DFT results

[r²SCAN-D4/SMD//B3LYP-D4] Si–O bond cleavage in Si(OH)2F-OSiH3 (SiO2 cluster model) by HF with HCl in aqueous solution, 1 M pre-complexed etchant, +3 explicit H2O, associative route (remark: this method missed its lab check; the change with temperature is unreliable): log10 of the Eyring rate per bond in s⁻¹ (80 °C, 1 mol/L of preassociated etchant) = 5.0
[PBE0-D3(BJ)/SMD//B3LYP-D4] the aqueous cleavage of the Si-O bond of SiF3-OSi(OH)3 (a cluster model of SiO2) by HF2⁻ with NH4⁺, 3 further explicit waters, etchant at 1 mol/L, its parts already together, associative path (remark: this method missed its lab check; the change with temperature is unreliable): log10 of the Eyring rate per bond in s⁻¹ (80 °C, 1 mol/L of preassociated etchant) = 8.7
[r²SCAN-D4/SMD//B3LYP-D4] H3PO4-promoted aqueous Si–F hydrolysis in Si(SiH3)3–F (a model cluster for Si after halogen etching), 3 additional explicit water molecules, 1 M etchant, direct pathway without adduct formation (remark: this method missed its lab check; the change with temperature is unreliable): log10 of the Eyring rate per bond in s⁻¹ (80 °C, 1 mol/L of etchant) = 1.0, log10 of the Eyring rate per bond in s⁻¹ (160 °C, 1 mol/L of etchant) = 1.2
[PBE0-D3(BJ)/SMD//B3LYP-D4] Si-C bond breaking in the Si(OH)F2-CH2SiH3 model cluster for SiC or SiCO (etch species: HF2⁻, solvent: water), associative pathway, 3 additional explicit waters, etchant concentration 1 mol/L (remark: this method missed its lab check; the change with temperature is unreliable; B3LYP-D4 and ωB97M-V disagree, so the saddle may be misplaced): log10 of the Eyring rate per bond in s⁻¹ (80 °C, 1 mol/L of etchant) = -5.4
[ωB97M-V/C-PCM//B3LYP-D4] H3PO4 attack on an InCl2(H2O)-SbH2 cluster representing InSb with In–Sb bond rupture in aqueous medium, 3 extra explicit H2O, [etchant] = 1 M, incoming ligand coordinates to the metal first (remark: this method missed its lab check; the change with temperature is unreliable; the metal has fewer neighbors than in many solids, so may react far more easily than its film; the metal may hold too few waters; ωB97M-V's barriers on metals are below measured ones): log10 of the Eyring rate per bond in s⁻¹ (80 °C, 1 mol/L of etchant) = -4.5, log10 of the Eyring rate per bond in s⁻¹ (160 °C, 1 mol/L of etchant) = -3.2
[DLPNO-CCSD(T)/CBS//B3LYP-D4 plus ωB97M-V/SMD solvation] solution-phase oxidation by ClO⁻ of the Si–Si linkage in SiH(SiH3)2–SiH3 (a cluster mimicking silicon, with water as solvent), etchant conc. 1 M, single-step oxidation, 3 added explicit H₂O (remark: this method missed its lab check; the change with temperature is unreliable): log10 of the Eyring rate per bond in s⁻¹ (80 °C, 1 mol/L of etchant) = 3.1
[r²SCAN-D4/SMD//B3LYP-D4] aqueous cleavage of the Si-O bond of Si(CH3)2-O in the ring Si(CH3)2O(SiH2O)2 (a cluster model of a low-k organosilicate) by acid hydrolysis with H3O⁺, 3 additional explicit water molecules, 1 M etchant, direct pathway without adduct formation (remark: this method missed its lab check; the change with temperature is unreliable; probably too high, as the hydronium must stay beside the bond): log10 of the Eyring rate per bond in s⁻¹ (80 °C, 1 mol/L of etchant) = -3.4, log10 of the Eyring rate per bond in s⁻¹ (160 °C, 1 mol/L of etchant) = -2.2
[r²SCAN-D4/SMD//B3LYP-D4] the aqueous cleavage of the Si-N bond of Si(NHSiH3)2(NH2)-NHSiH3 (a cluster model of silicon nitride) by HF2⁻, 3 further explicit waters, etchant at 1 mol/L, associative path (remark: this method missed its lab check; the change with temperature is unreliable; probably overstates the barrier, as another protonated group would leave first; ωB97M-V's Si-N barriers are far below those from measured etch rates): log10 of the Eyring rate per bond in s⁻¹ (80 °C, 1 mol/L of etchant) = 2.3
[LC-ωPBE-D3(BJ)/SMD//B3LYP-D4] the aqueous cleavage of the Si-N bond of Si(CH3)3-NHSiH3 (a cluster model of SiCN) by F⁻, 3 further explicit waters, etchant at 1 mol/L, direct path with no adduct (remark: this method missed its lab check; the change with temperature is unreliable; ωB97M-V's Si-N barriers are far below those from measured etch rates): log10 of the Eyring rate per bond in s⁻¹ (80 °C, 1 mol/L of etchant) = -5.0
[PBE0-D3(BJ)/SMD//B3LYP-D4] the aqueous cleavage of the Hf-O bond of Hf(OH)3-OHf(OH)3 (a cluster model of HfO2) by HF, 3 further explicit waters, etchant at 1 mol/L, a path on which the metal first binds the new group (remark: this method missed its lab check; the change with temperature is unreliable; the metal has fewer neighbors than in many solids, so may react far more easily than its film; the metal may hold too few waters; ωB97M-V's barriers on metals are below measured ones; forms with a further bridge, which can be much lower, were left out): log10 of the Eyring rate per bond in s⁻¹ (80 °C, 1 mol/L of etchant) = 5.3
[r²SCAN-D4/SMD//B3LYP-D4] the aqueous cleavage of the Si-C bond of Si(OH)F2-CH2SiH3 (a cluster model of SiC or SiCO) by F⁻, 3 further explicit waters, etchant at 1 mol/L, associative path (remark: this method missed its lab check; the change with temperature is unreliable): log10 of the Eyring rate per bond in s⁻¹ (80 °C, 1 mol/L of etchant) = -6.9
[PBE0-D3(BJ)/SMD//B3LYP-D4] aqueous cleavage of the Si-O bond of Si(CH3)3-OSi(OH)3 (a cluster model of a silylated oxide or low-k film) by water (helped by F⁻), 3 additional explicit water molecules, 1 M etchant, direct pathway without adduct formation (remark: this method missed its lab check; the change with temperature is unreliable): log10 of the Eyring rate per bond in s⁻¹ (80 °C, 1 mol/L of etchant) = -5.9
[ωB97M-V/C-PCM//B3LYP-D4] the aqueous cleavage of the Si-O bond of SiF3-OSi(OH)3 (a cluster model of SiO2) by F⁻, 3 further explicit waters, etchant at 1 mol/L, associative path (remark: this method missed its lab check; the change with temperature is unreliable): log10 of the Eyring rate per bond in s⁻¹ (80 °C, 1 mol/L of etchant) = 5.3
[LC-ωPBE-D3(BJ)/SMD//B3LYP-D4] Si-C bond breaking in the SiF3-CH2SiH3 model cluster for SiC or SiCO (etch species: OH⁻, solvent: water), associative pathway, 3 additional explicit waters, etchant concentration 1 mol/L (remark: this method missed its lab check; the change with temperature is unreliable): log10 of the Eyring rate per bond in s⁻¹ (80 °C, 1 mol/L of etchant) = -8.0
[LC-ωPBE-D3(BJ)/SMD//B3LYP-D4] aqueous cleavage of the B-O bond of [B(OH)2(OOH)-OH]⁻ by H2O2 (keeping its O-O bond), 1 M etchant, +3 explicit H2O, dissociative route (remark: this method missed its lab check; the change with temperature is unreliable): log10 of the Eyring rate per bond in s⁻¹ (80 °C, 1 mol/L of etchant) = 0.3
[LC-ωPBE-D3(BJ)/SMD//B3LYP-D4] aqueous cleavage of the Ge-Si bond of Ge(OSiH3)2(SiH3)-SiH3 (a cluster model of SiGe under its native oxide) by water, in neat water with 3 additional explicit waters, direct route without adduct formation (remark: this method missed its lab check; the change with temperature is unreliable; ωB97M-V's barriers for Ge and SiGe are far above those from measured etch rates): log10 of the Eyring rate per bond in s⁻¹ (80 °C, in pure water) = -13.2, log10 of the Eyring rate per bond in s⁻¹ (160 °C, in pure water) = -10.0
[LC-ωPBE-D3(BJ)/SMD//B3LYP-D4] aqueous cleavage of the Si-O bond of Si(OH)2-O in the ring Si(OH)2O(SiH2O)3 (a cluster model of SiO2) by water, associative mechanism, in pure water, 3 extra water molecules treated explicitly (remark: this method missed its lab check; the change with temperature is unreliable): log10 of the Eyring rate per bond in s⁻¹ (80 °C, in pure water) = -1.2, log10 of the Eyring rate per bond in s⁻¹ (160 °C, in pure water) = -0.5
[PBE0-D3(BJ)/SMD//B3LYP-D4] aqueous cleavage of the Si-F bond of Si(SiH3)3-F (a cluster model of silicon after a halogen's etch) by water (helped by F⁻), associative pathway, 3 additional explicit waters, etchant concentration 1 mol/L (remark: this method missed its lab check; the change with temperature is unreliable): log10 of the Eyring rate per bond in s⁻¹ (80 °C, 1 mol/L of etchant) = 3.3
[r²SCAN-D4/SMD//B3LYP-D4] OH⁻ pathway for Si–N cleavage of the SiO_xN_y model cluster Si(OSiH3)2(NH2)-NHSiH3 in water, associative pathway, 3 additional explicit waters, etchant concentration 1 mol/L (remark: this method missed its lab check; the change with temperature is unreliable; probably overstates the barrier, as another protonated group would leave first; ωB97M-V's Si-N barriers are far below those from measured etch rates): log10 of the Eyring rate per bond in s⁻¹ (80 °C, 1 mol/L of etchant) = 4.6
[PBE0-D3(BJ)/SMD//B3LYP-D4] hydrolytic cleavage of the Si-Si bond of Si(SiH3)2(OH)-SiH3 in liquid water (cluster model for Si), associative mechanism, in pure water, 4 extra water molecules treated explicitly (remark: this method missed its lab check; the change with temperature is unreliable): log10 of the Eyring rate per bond in s⁻¹ (80 °C, in pure water) = -3.7, log10 of the Eyring rate per bond in s⁻¹ (160 °C, in pure water) = -2.3
[PBE0-D3(BJ)/SMD//B3LYP-D4] splitting of the Ge–H bond in GeH(GeH3)2–H (a cluster mimicking Ge) by molecular water under aqueous conditions, in neat water with 3 additional explicit waters, direct route without adduct formation (remark: this method missed its lab check; the change with temperature is unreliable; ωB97M-V's barriers for Ge and SiGe are far above those from measured etch rates): log10 of the Eyring rate per bond in s⁻¹ (80 °C, in pure water) = -14.8, log10 of the Eyring rate per bond in s⁻¹ (160 °C, in pure water) = -11.3
[DLPNO-CCSD(T)/CBS//B3LYP-D4 plus ωB97M-V/SMD solvation] the aqueous cleavage of the Si-O bond of SiF2-O in the ring SiF2O(SiH2O) (a cluster model of strained SiO2) by water, 3 further explicit waters, in pure water, associative path (remark: this method missed its lab check; the change with temperature is unreliable; rough, as its top isn't a saddle): log10 of the Eyring rate per bond in s⁻¹ (80 °C, in pure water) = 7.7, log10 of the Eyring rate per bond in s⁻¹ (160 °C, in pure water) = 7.5
[r²SCAN-D4/SMD//B3LYP-D4] aqueous cleavage of the Si-O bond of SiH(OSiH3)2-OSiH3 (a cluster model of hydrogen silsesquioxane) by acid hydrolysis with H3O⁺, associative pathway, 3 additional explicit waters, etchant concentration 1 mol/L (remark: this method missed its lab check; the change with temperature is unreliable; probably too high, as the hydronium must stay beside the bond): log10 of the Eyring rate per bond in s⁻¹ (80 °C, 1 mol/L of etchant) = -1.5, log10 of the Eyring rate per bond in s⁻¹ (160 °C, 1 mol/L of etchant) = -0.8
[r²SCAN-D4/SMD//B3LYP-D4] the aqueous cleavage of the Si-F bond of Si(OSiH3)2(OH)-F (a cluster model of fluorinated SiO2) by OH⁻, 3 further explicit waters, etchant at 1 mol/L, associative path (remark: this method missed its lab check; the change with temperature is unreliable): log10 of the Eyring rate per bond in s⁻¹ (80 °C, 1 mol/L of etchant) = 4.1
[PBE0-D3(BJ)/SMD//B3LYP-D4] the aqueous cleavage of the Ti-O bond of Ti(OH)3-OTi(OH)3 (a cluster model of TiO2) by HF2⁻, 3 further explicit waters, etchant at 1 mol/L, a path on which the metal first binds the new group (remark: this method missed its lab check; the change with temperature is unreliable; the metal has fewer neighbors than in many solids, so may react far more easily than its film; the metal may hold too few waters; ωB97M-V's barriers on metals are below measured ones; forms with a further bridge, which can be much lower, were left out): log10 of the Eyring rate per bond in s⁻¹ (80 °C, 1 mol/L of etchant) = 6.2
[r²SCAN-D4/SMD//B3LYP-D4] H2SO4-facilitated splitting of the Si–N linkage of Si(NHSiH3)2F-NHSiH3 (a molecular model of silicon nitride) by water in aqueous media, 1 M pre-complexed etchant, +3 explicit H2O, associative route (remark: this method missed its lab check; the change with temperature is unreliable; ωB97M-V's Si-N barriers are far below those from measured etch rates): log10 of the Eyring rate per bond in s⁻¹ (80 °C, 1 mol/L of preassociated etchant) = 3.7, log10 of the Eyring rate per bond in s⁻¹ (160 °C, 1 mol/L of preassociated etchant) = 4.7
[PBE0-D3(BJ)/SMD//B3LYP-D4] aqueous cleavage of the Si-O bond of Si(OH)3-OH by two HF, 1 M pre-complexed etchant, +3 explicit H2O, associative route (remark: this method missed its lab check; the change with temperature is unreliable): log10 of the Eyring rate per bond in s⁻¹ (80 °C, 1 mol/L of preassociated etchant) = 2.6
[ωB97M-V/C-PCM//B3LYP-D4] aqueous Al–O bond breaking by the HF2⁻ ion in a silicate of aluminum modeled as the cluster [Al(OH)3-OSi(OH)3]⁻, 3 extra explicit H2O, [etchant] = 1 M, incoming ligand coordinates to the metal first (remark: this method missed its lab check; the change with temperature is unreliable; continuum solvation is poor at so high a charge; the metal has fewer neighbors than in many solids, so may react far more easily than its film; the metal may hold too few waters; ωB97M-V's barriers on metals are below measured ones; forms with a further bridge, which can be much lower, were left out): log10 of the Eyring rate per bond in s⁻¹ (80 °C, 1 mol/L of etchant) = 5.4
[r²SCAN-D4/SMD//B3LYP-D4] Si nitride Si-N bond cleavage by OH⁻ (Si(OH)3-NHSiH3 cluster, aqueous phase), associative pathway, 3 additional explicit waters, etchant concentration 1 mol/L (remark: this method missed its lab check; the change with temperature is unreliable; ωB97M-V's Si-N barriers are far below those from measured etch rates): log10 of the Eyring rate per bond in s⁻¹ (80 °C, 1 mol/L of etchant) = 4.8
[LC-ωPBE-D3(BJ)/SMD//B3LYP-D4] the aqueous cleavage of the Si-O bond of Si(OSiH3)2F-OSiH3 (a cluster model of SiO2) by water (helped by H2SO4), 3 further explicit waters, etchant at 1 mol/L, its parts already together, associative path (remark: this method missed its lab check; the change with temperature is unreliable): log10 of the Eyring rate per bond in s⁻¹ (80 °C, 1 mol/L of preassociated etchant) = 0.9, log10 of the Eyring rate per bond in s⁻¹ (160 °C, 1 mol/L of preassociated etchant) = 1.2
[LC-ωPBE-D3(BJ)/SMD//B3LYP-D4] Si–Si bond cleavage in the SiGeSn cluster model Si(SiH3)(SnH3)(OH)-SiH3 by F⁻ in aqueous solution, associative pathway, 3 additional explicit waters, etchant concentration 1 mol/L (remark: this method missed its lab check; the change with temperature is unreliable): log10 of the Eyring rate per bond in s⁻¹ (80 °C, 1 mol/L of etchant) = -2.1
[ωB97M-V/C-PCM//B3LYP-D4] Ge wet-etch step modeled by Ge-Ge cleavage of the Ge(GeH3)3-GeH3 cluster with HF in water, 3 additional explicit water molecules, 1 M etchant, direct pathway without adduct formation (remark: this method missed its lab check; the change with temperature is unreliable; ωB97M-V's barriers for Ge and SiGe are far above those from measured etch rates): log10 of the Eyring rate per bond in s⁻¹ (80 °C, 1 mol/L of etchant) = -17.1